Task: estimate the DFT-r2SCAN result for the (001) face of B4Co2Mo (space group Immm, #71) (slab thickness = 6.2 Å).
Answer: nearest-neighbor distance averaged over all atoms 1.928 Å, extent of the slab's atomic coordinates along the surface normal 4.441 Å and smallest interatomic separation 1.796 Å

Q: What does DFT-PBEsol give for the (11-20) face of Cd2HgMg2S5 (space group R3m, #160) (slab thickness = 8.2 Å)?
A: The calculated E_gap is 1.79 eV.